First-principles data

tetragonal Zr3C2 (P4/mbm), same cell size and shape as Zr3B2 | DFT-PBEsol | electronic DOS in a window of about ±0.2 eV centered on the Fermi energy 0.687 states/eV per atom
monoclinic C2H8ClN (C2/m) | HSE06+D3 | calculated min. direct gap 7.021 eV | orientationally averaged effective hole mass (harmonic average) 2.058 m_e
tetragonal ScAuIn5 (P4/mmm), uniaxial strain ε = -3% along [001] | DFT-PBEsol | electronic DOS in a window of about ±0.2 eV centered on the Fermi energy 0.451 states/eV per atom | E_strain 4.494 meV per atom | longitudinal stress in uniaxial tension (+) or compression (−) -2.034 GPa
trigonal Hf2TiV2Se10 (P-3m1) | DFT (LDA) (remark: without LO-TO splitting) | highest optical phonon frequency at Γ 314 cm^-1